NiB (nickel boride) [#63], -4.5% uniaxial deformation along [010]; HSE06; lowest zone-centre optic mode frequency (negative when imaginary) 217.1 cm^-1
Fr4Ag3AuS4 (francium silver gold sulfide) [#12]; PBEsol; formation energy -0.65 eV atom⁻¹